Simulation summary

Compound & Symmetry & Case & Functional & Remark & DOS near EF (about ±0.4 eV) [states/eV per atom] \\
\hline
SrRhIrGe2 & I-4m2 & - & WC & - & 0.326 \\
TiV2Sn & P4_2/mmc & niobium on the titanium site, 12.5% Nb & r²SCAN+SOC & doubtful: the cells may differ in a second way, such as a distortion that only some of them made, so their differences needn't come from the stated change & 1.271 \\